Computed values

Ru on Ge's site in cristobalite-like GeSe2 (I-42d) was studied in r²SCAN+rVV10, where its nearest-neighbour distance d_NN of Ru (neighbour: Se), charge -3 equals 2.34 Å and its Δr(Ru) from the lattice site, q = -3 equals 0.58 Å.